First-principles data

AlGdGe₂Zn (P3m1) was studied in r2SCAN meta-GGA, where its ΔEf equals -0.5 eV per atom.
GdOsRe (Cmcm) was studied in r2SCAN meta-GGA, where its ΔEf equals -0.2 eV per atom.